DFT results

Within transition-state theory on ωB97M-V//r²SCAN+rVV10, the reaction GeH4(g) + Cl* → H* + GeH3Cl(g) (exchange with a surface group; the two bonds swap partners) at a surface Si atom on Si(001)-(2×1)-Cl surface with the in-plane lattice strained +1.5% from its unstrained value (2.44 nm² cell) (remark: not checked against measurements) is found to have a log10 of the number of barrier crossings per second per free site from the gas at 1 Torr, 400 °C of -8.4, a log10 of the number of barrier crossings per second per free site from the gas at 1 Torr, 600 °C of -5.7, a log10 of the number of barrier crossings per second per free site from the gas at 1 Torr, 800 °C of -4.0 and a log10 of the number of barrier crossings per second per free site from the gas at 1 Torr, 1000 °C of -2.8.